Compound; Case; Theory; Remark; ν‡ along the reaction coordinate (sheet held fixed) [cm^-1]
one Ar atom on free-standing monolayer 1H-MoS2 with a vacancy of one Mo and three of its S neighbours (cut from the upper face); at the transition state for passing through; r2SCAN+rVV10; "the defect has reconstructed, with an atom moved to another site; within the noise"; 95